Computed values

We ran PET-MAD-S 1.6 (machine-learned potential) on Y6Au4AlGa (#139) and found that its Voigt–Reuss–Hill shear modulus is 30.41 GPa, its E_Hill is 80.49 GPa, its highest Gamma-point phonon wavenumber of the calculated cell is 249.4 cm⁻¹, its mixing enthalpy with respect to P4/mmm Y3Au2Al and P4/mmm Y3Au2Ga is -0.525 meV/atom, its Poisson's ratio (Voigt–Reuss–Hill average) is 0.323 and its polycrystalline longitudinal sound velocity is 3.710 km/s.

When a neutral Li interstitial in Rb2ZnGe (Cmcm) (32-atom cell, from the pure elements) is calculated with PET-OMat-S (machine-learned potential), the defect formation energy is 0.8 eV.

When a (101)-cut slab of LaOBr (approximately 14 Å thick) is calculated with HSE06 hybrid DFT, the EA is 0.9 eV.

We ran DFT (PBEsol) on the Vac_V^{×} defect in Ti2VAu (#131) (supercell of 32 atoms) (remark: doubtful) and found that its electronic DOS in a window of about ±0.4 eV centered on the Fermi energy is 1.053 states/eV per atom, its spin polarization P close to the Fermi level is -0.01 %, its net magnetic moment of the simulation cell (spin only) is 2.137 μ_B and its highest spin moment of any atom is 1.157 μ_B.